DFT results

- LaIn(AsO4)2 in I-4: DFT-r2SCAN gap slope with pressure 51.2 meV/GPa, theoretical gap slope with log volume -7.26 eV, theoretical least direct gap slope with log volume -7.26 eV, hydrostatic bulk modulus 142 GPa